Simulation summary

| Crystal | Symmetry | Case | Functional | Lowest optical phonon at the zone centre (negative if imaginary) [cm⁻¹] |
|---|---|---|---|---|
| CaGa2P2 | P63/mmc | at 3 GPa | DFT (PBE) | 54.23 |